First-principles data

crystal & space group & system & method & remark & result & measured \\
\hline
amorphous Al$_{2}$O$_{3}$ with 7.2 OH/nm² & - & bis(ethylcyclopentadienyl)ruthenium adsorbed on a full inhibitor layer of acetic acid (bound by AcOH + OH* → C2H3O2* + H2O; 5.4 per nm²), less one molecule per cell,, 1.11 nm² cell, gas at 10 Pa & transition-state theory on rev-vdW-DF2//r²SCAN+rVV10 & not checked against measurements; one patch of a glass that a learned potential made; the reference layer relaxed to a lower form; the slab has a lower form; with estimated vibrations & log10 θ$_{eq}$ of the intact molecule at 250 °C, neglecting reactions -7.5 & - \\
IGZO & P2/m & Tc at the Ga position, Ga and Zn ordered in rows, charge +2, spin 1, about Cs symmetry, nucleus: In with 6 O at 2.15 to 2.31 Å, 3.67 Å from the atom with the most spin & r²SCAN on HSE06 geometries & the isotropic part lacks core polarization & ¹¹⁵In isotropic hyperfine constant 20.7 MHz; axial hyperfine parameter b for indium-115 (with A∥ = a + 2b) 2.00 MHz & - \\
H interstitial in an amorphous In-Ga mixed oxide (In:Ga = 1:2 by moles of metal) & - & - & HSE06 (relaxed in HSE06) & a learned potential made the glass; not checked against measurements & site-to-site standard deviation of the minimum single-hop proton migration barrier to another O, q = +1 0.35 eV & - \\
initially bare wurtzite ZnO(10-10), after replacing 4.5 O per nm² by 2 Cl each & - & reaction O(surface) + Cl2(g) → 2 Cl(surface) + 1/2 O2(g), 1.34 nm² cell & rev-vdW-DF2//r²SCAN+rVV10 & not checked against measurements; a rebuilt layer, which a real surface needn't reach & ΔE$_{r}$ averaged over coverage from 0 to this value -1.45 eV & - \\
aluminum nitride & P6$_{3}$mc & Si substituting for N at a prismatic stacking fault (PSF) on (11$\bar{2}$0), with a shift of 1/2[1-101], charge -1 & HSE06 on r²SCAN geometries & not checked against measurements & E$_{seg}$ at the site nearest the fault plane, negative for binding -1.206 eV & - \\
Hf$_{0.5}$Zr$_{0.5}$O$_{2}$ (Pca2₁) doped with Si at 6.25% of the cation sublattice & - & clamped to the polar phase's (001) plane at +1% biaxial strain, in its own lowest orientation, one quasi-random Hf15Zr15Si2O64 cell & HSE06 on r²SCAN+rVV10 geometries & not checked against measurements & calculated E$_{g}$ (counting any defect levels) 5.65 eV & - \\
the aqueous cleavage of the Sb-O bond of Sb(OH)2-OSb(OH)2 (a cluster model of the native oxide of a III-V compound of Sb) by acid hydrolysis with H3O⁺ & - & 3 further explicit waters, etchant at 1 mol/L, associative path & ωB97M-V/SMD//B3LYP-D4 & this method missed its lab check; in ωB97M-V/SMD it lies below a neighboring minimum, so is no barrier from that side; probably too high, as the hydronium must stay beside the bond & relative Gibbs energy of TS1 (Sb-O formation, 25 °C, separated reactants taken as zero) 19.7 kJ/mol & - \\
C interstitial at the asymmetric 70° (10 $\bar{6}$ $\bar{4}$ 1)/(8 $\bar{6}$ $\bar{2}$ $\bar{9}$) grain boundary in hcp Ru & - & site ranked 3 of 94 from the most stable by a learned potential, 0.99 solute atoms per nm² & PBEsol + Landauer transport & the same calculation in r2SCAN missed its lab check on pure metals' clean boundaries & ΔRA relative to the clean boundary 0.005 fΩ m²; specific resistance 0.768 fΩ m²; mean electron reflection probability for incidence from the (10 $\bar{6}$ $\bar{4}$ 1) grain 51.7 %; mean electron reflection probability for incidence from the (8 $\bar{6}$ $\bar{2}$ $\bar{9}$) grain 57.6 %; G/A (Landauer) 0.7121 ×10¹⁵ S/m² & - \\
F-covered bixbyite In$_{2}$O$_{3}$(111) with 3.4 F atoms per nm² & - & reaction In* + NH3(g) → In(NH3)* at a top In atom (originally bonded to 3 O and 3 F), 1.78 nm² cell & RPBE//r²SCAN+rVV10 & not checked against measurements; a state may be metastable & ΔE of ligand uptake -0.19 eV & - \\
iridium & Fm$\bar{3}$m & (211) surface & RPBE//rev-vdW-DF2 & not checked against measurements & electron work function 5.10 eV & Ir (phase not stated): work function 5.4 eV (zero-temperature intercept of linear fit in T) \\
freestanding (112)-oriented tetragonal Hf$_{0.5}$Zr$_{0.5}$O$_{2}$ (P42/nmc) thin film with a thickness of 8 cation layers & - & indexed on a 3.6 × 3.6 × 5.2 Å cell, Hf and Zr in alternate planes, with 4 H2O taken up on each face per 37 Å² cell & PBEsol on r²SCAN+rVV10 geometries & not checked against measurements; it may have no barrier to the lower form; sensitive to the arrangement of H; only metastable & absolute electrostatic potential energy difference between the vacuum regions on either side of the slab 0.00 eV & - \\
rearranged form of fluorinated rutile TiO2(110), with terminal F and bridging F, after replacing 0.9 O per nm² by 2 F each & - & reaction O(surface) + 2 HF(g) → 2 F(surface) + H2O(g), 1.15 nm² cell & r²SCAN+rVV10 & not checked against measurements; sensitive to the slab's thickness & ΔE$_{r}$ averaged over coverage from 0 to this value -1.21 eV & - \\
a parallel bilayer of MoSe2 in AbA BcB stacking & - & at -1% biaxial strain, sites lettered from the bottom, anions in capitals & rev-vdW-DF2 & not checked against measurements & ΔV (top vacuum − bottom vacuum) -50.8 mV; rigid-layer shear (C) mode frequency 17.6 1/cm; rigid-layer LBM frequency 29.4 1/cm; K-point splitting of the top two valence bands 55 meV; electrostatic potential offset Δφ of the upper layer relative to the lower (averaged over atomic positions) -47.9 mV & - \\
hydroxylated α-cristobalite SiO$_{2}$(101) with 4.9 single silanols per nm² & - & reaction O-Si(nPr)(OMe)2* + H → O-Si(OMe)2* + C3H8 (ligand's removal by a hydrogen atom; following O-H* + Si(nPr)(OMe)3 → O-Si(nPr)(OMe)2* + MeOH; the grafted Si is bonded to one O of the surface), 1.63 nm² cell & r²SCAN+rVV10 & - & zero-point vibrational contribution to the activation energy out of the adsorbed precursor state 0.07 eV; ΔE$_{ZPE}$ of the TS with respect to the separated reactants 0.08 eV; zero-point correction to E$_{ads}$ before reaction 0.01 eV; ΔZPE of reaction (separated reactants → separated products) 0.22 eV & - \\
silver segregated at the Cu(111)∥C-terminated 3C-SiC($\bar{1}$$\bar{1}$$\bar{1}$) coincidence interface & - & one solute atom per 0.72 nm², matched at 13:9 surface cells, rotated by 13.9°, SiC strained by -1.4% and -1.4% & RPBE & not checked against measurements; an idealized interface, with no sites tried inside the SiC & E$_{seg}$ at the most favorable segregation site, relative to a substitutional site in bulk Cu (negative if bound) -0.09 eV & - \\
gas-phase dissociative ionization e⁻ + GeH2(NMe2)2 → GeH(NMe2)2⁺ + H + 2 e⁻ & - & - & r²SCAN-D4//ωB97X-D3(BJ) & not checked against measurements & 0 K thermochemical threshold energy 9.16 eV & - \\
otherwise H-terminated Ge(001)-(2×1) & - & reaction Ge2H6(g) → GeH3* + GeH3* (dissociative adsorption; GeH3 goes to the Sn atom and GeH3 to the Ge atom) at the two atoms of one dimer (bare Ge and bare Sn), 2.56 nm² cell & HSE06-D3(BJ)//r²SCAN+rVV10 with a ωB97M-V cluster correction & r2SCAN+rVV10 missed its lab check on barriers; a lower path may exist; other bonds change too; the product isn't quite the equation's & reverse activation energy 1.32 eV & - \\
a-Si:H with 10 at.% H (H$_{12}$Si$_{108}$ model) & - & reaction Si-Si + HF → Si-F + H-Si of one molecule with one Si-Si bond, at the bond with the lowest transition state found & PBE0-D3(BJ) on r²SCAN+rVV10 geometries & barely checked against measurements; a learned potential made the glass; probably about 0.2 eV too low, to judge by coupled cluster on molecules & activation energy E$_{a}$ from the lowest-energy pre-reaction state at the bond 0.37 eV & - \\
4-layer stack of BN in Ab Bc Cb Ba stacking & - & sites lettered from the bottom, anions in capitals & r²SCAN+rVV10 & - & vdW gap d$_{vdW}$ between layers 1 and 2 from the bottom (atomic plane to atomic plane) 3.278 Å; vdW gap d$_{vdW}$ between layers 2 and 3 from the bottom (atomic plane to atomic plane) 3.276 Å; vdW gap d$_{vdW}$ between layers 3 and 4 from the bottom (atomic plane to atomic plane) 3.275 Å & - \\
Mo(NH)Br* → MoBr* + NH* on the Mo/N-terminated β-Mo$_{2}$N(001) surface & - & - & RPBE//rev-vdW-DF2 & the surface itself rearranges; a much lower path may exist & E$_{a}$ from the adsorbed reactant 1.30 eV & - \\
Fe on Ga's site with added H near the interface of amorphous SiO$_{2}$ on amorphous InGaZnO$_{4}$ (model 2) & - & 4.1 Å into the amorphous InGaZnO4 from interface 1 & r2SCAN meta-GGA & one site in one model; shallow levels aren't counted & stable charge state at the VBM of amorphous InGaZnO$_{4}$ 2 e; charge state of lowest formation energy at the conduction band minimum of amorphous InGaZnO$_{4}$ 1 e & - \\
perovskite modification of SrSnO$_{3}$ & - & (001) film at -1% biaxial strain, space group P21/m, pseudocubic axes a ≤ b, single domain at 0 K and fixed strain & r²SCAN+rVV10 with PBEsol's Born charges and ε∞ & not checked against measurements & mean static relative permittivity 15.5; out-of-plane static κ 16.4; zero-frequency relative permittivity along a 14.9; static relative permittivity along the b axis 15.3; static permittivity ε$_{c}$ 16.4 & - \\
Ruddlesden-Popper phase Sr$_{3}$Ti$_{2}$O$_{7}$ & - & (001) film clamped to the lattice of LaNiO3, space group Ccce, the ideal Ruddlesden-Popper cell's axes a ≤ b, single domain at 0 K and fixed strain & DFT-LDA & the same calculation in r2SCAN+rVV10 missed its lab check & out-of-plane differential permittivity averaged over fields from −1 to +1 MV/cm 32.8; through-thickness polarization induced by a 1 MV/cm field 2.81 μC/cm²; energy stored per unit volume at a through-thickness field of 1 MV/cm 1.41 J/cm³ & - \\
S substituting for Si at the coincidence interface of tetragonal MoSi2(110) with N-terminated wurtzite AlN(000-1) & - & substituting on the most compressed Si site, one solute atom per 0.71 nm², matched at 4:9 surface cells, rotated by 0.1°, AlN strained by -2.8% and -3.1% & r2SCAN meta-GGA & not checked against measurements; an idealized interface, with no sites tried inside the AlN & segregation energy E$_{seg}$ (zero: solute substituting in bulk MoSi$_{2}$, negative: bound) -1.18 eV & - \\